Calculated properties

Ba4CuAu3As4 [Imm2]; DFT-PBEsol; volume 26.3 Å^3/atom